DFT results

compound & symmetry & system & method & softest optical mode frequency at q = 0 (negative if unstable) [cm⁻¹] & average electronic part of the relative permittivity & long-wavelength refractive index n∞ averaged over polarisation directions \\
\hline
MgZn3STe3 & R3m & at the lattice parameters of CdZn3STe3 & r2SCAN+D3(BJ)-ATM & 60.05 & 6.626 & 2.574 \\